{"formula": "ordered Ga₀.₅Al₀.₅N", "sg": "R3m", "case": "(0001) biaxial strain, ε = +1%", "xc": "GGA-PBEsol", "lowest Γ-point phonon frequency excluding acoustic modes (imaginary reported as negative) [1/cm]": 176.9, "isotropic average of the lattice thermal conductivity tensor at room temperature [W/m·K]": 129.4, "in-plane (⊥ c) lattice thermal conductivity at room temperature [W/m·K]": 145.4, "c-axis lattice thermal conductivity at room temperature [W/m·K]": 97.30, "average lattice thermal conductivity of the isotopically pure crystal at room temperature [W/m·K]": 138.4}
{"formula": "LiRh2Al", "sg": "Fm-3m", "xc": "GAM", "lowest Γ-point phonon frequency excluding acoustic modes (imaginary reported as negative) [1/cm]": 189.2}
{"formula": "TiNb₅N₆ (titanium niobium nitride)", "sg": "P-62m", "xc": "GGA-PBEsol", "lowest Γ-point phonon frequency excluding acoustic modes (imaginary reported as negative) [1/cm]": 172.0, "phonon-limited in-plane resistivity ρ_ab at room temperature [μΩ cm]": 31.38, "c-axis resistivity due to electron-phonon scattering at room temperature [μΩ cm]": 17.04, "electron-phonon coupling constant λ": 0.290, "electronic mean free path at room temperature [nm]": 7.746}
{"formula": "ordered Ba₀.₅Ca₀.₅CuZn", "sg": "P-3m1", "xc": "PET-MAD-S 1.6 (machine-learned potential)", "lowest Γ-point phonon frequency excluding acoustic modes (imaginary reported as negative) [1/cm]": 63.13}
{"formula": "Si₂CN₄", "sg": "Aea2", "case": "uniaxial strain ∥ [100]: -2.4%", "xc": "HISS", "lowest Γ-point phonon frequency excluding acoustic modes (imaginary reported as negative) [1/cm]": 106.1}
{"formula": "β-Sn", "sg": "I41/amd", "xc": "MACE-MPA-0 (machine-learned potential)", "lowest Γ-point phonon frequency excluding acoustic modes (imaginary reported as negative) [1/cm]": 47.76}
{"formula": "ordered In₀.₂Ga₀.₄Al₀.₄N", "sg": "R3m", "xc": "GGA-PBEsol", "lowest Γ-point phonon frequency excluding acoustic modes (imaginary reported as negative) [1/cm]": 68.32}
{"formula": "YSc₅AlN₇ (yttrium scandium aluminum nitride)", "sg": "R3m", "xc": "r2SCAN meta-GGA", "lowest Γ-point phonon frequency excluding acoustic modes (imaginary reported as negative) [1/cm]": 86.93}
{"formula": "HfRu₂B₂ (hafnium ruthenium boride)", "sg": "I4/mmm", "case": "at 4 GPa", "xc": "HSE06 hybrid DFT", "lowest Γ-point phonon frequency excluding acoustic modes (imaginary reported as negative) [1/cm]": 114.3}
{"formula": "InGa₃Al₃N₇ (indium gallium aluminum nitride)", "sg": "R3m", "xc": "GGA-PBEsol", "lowest Γ-point phonon frequency excluding acoustic modes (imaginary reported as negative) [1/cm]": 59.60}
{"formula": "intermetallic SrLaInSn", "sg": "F-43m", "xc": "PET-OMat-S (machine-learned potential)", "lowest Γ-point phonon frequency excluding acoustic modes (imaginary reported as negative) [1/cm]": 85.22}
{"formula": "MoPt2-type VPt2", "sg": "Immm", "case": "-1.5% biaxial strain in the (010) plane", "xc": "PET-OMAD-S (machine-learned potential)", "lowest Γ-point phonon frequency excluding acoustic modes (imaginary reported as negative) [1/cm]": 110.5}
{"formula": "intermetallic Cu₃Ir₄Sn₂", "sg": "P-3m1", "xc": "r2SCAN meta-GGA", "lowest Γ-point phonon frequency excluding acoustic modes (imaginary reported as negative) [1/cm]": 58.46}
{"formula": "In2Al3P4Sb", "sg": "R3m", "case": "+2% biaxial strain in the (11-20) plane", "xc": "r2SCAN meta-GGA", "lowest Γ-point phonon frequency excluding acoustic modes (imaginary reported as negative) [1/cm]": 44.13}
{"formula": "CaRhAs (calcium rhodium arsenide)", "sg": "P-6m2", "xc": "GGA-PBEsol", "lowest Γ-point phonon frequency excluding acoustic modes (imaginary reported as negative) [1/cm]": 122.8}
{"formula": "In₅Ga₂Sb₃As₄", "sg": "R3m", "case": "uniaxial strain ∥ [0001]: -1.2%", "xc": "GGA-PBEsol", "lowest Γ-point phonon frequency excluding acoustic modes (imaginary reported as negative) [1/cm]": 21.44}
{"formula": "ordered In₀.₅Ga₀.₂₅Al₀.₂₅Te", "sg": "C2", "xc": "GGA-PBEsol", "lowest Γ-point phonon frequency excluding acoustic modes (imaginary reported as negative) [1/cm]": 23.52}
{"formula": "intermetallic Ta₈Cu", "sg": "I4/mmm", "xc": "PET-OMat-S (machine-learned potential)", "lowest Γ-point phonon frequency excluding acoustic modes (imaginary reported as negative) [1/cm]": 73.96}
{"formula": "intermetallic PdNi₂Al", "sg": "P4/mmm", "case": "uniaxial strain ∥ [001]: -1%", "xc": "HISS", "lowest Γ-point phonon frequency excluding acoustic modes (imaginary reported as negative) [1/cm]": 142.4}
{"formula": "intermetallic TiRh₂Al₃", "sg": "P4/mmm", "case": "(001) biaxial strain, ε = +1.5%", "xc": "r2SCAN meta-GGA", "lowest Γ-point phonon frequency excluding acoustic modes (imaginary reported as negative) [1/cm]": 114.7}
{"formula": "SiGe7", "sg": "P-4m2", "case": "-1% uniaxial strain along [110]", "xc": "DFT-LDA", "lowest Γ-point phonon frequency excluding acoustic modes (imaginary reported as negative) [1/cm]": 67.43}
{"formula": "Al₃BN₂P₂", "sg": "P-4m2", "case": "(001) biaxial strain, ε = +0.8%", "xc": "optB88-vdW", "lowest Γ-point phonon frequency excluding acoustic modes (imaginary reported as negative) [1/cm]": 178.7}
{"formula": "Ti₂VC₂Si", "sg": "P6₃mc", "xc": "GGA-PBEsol", "lowest Γ-point phonon frequency excluding acoustic modes (imaginary reported as negative) [1/cm]": 98.53, "phonon-limited in-plane resistivity ρ_ab at room temperature [μΩ cm]": 25.59, "c-axis resistivity due to electron-phonon scattering at room temperature [μΩ cm]": 41.91, "electron-phonon coupling constant λ": 0.521, "electronic mean free path at room temperature [nm]": 6.579}
{"formula": "CdSnZn2Te4", "sg": "I-4", "case": "-1.5% uniaxial strain along [001]", "xc": "HSE06 hybrid DFT", "lowest Γ-point phonon frequency excluding acoustic modes (imaginary reported as negative) [1/cm]": 32.44}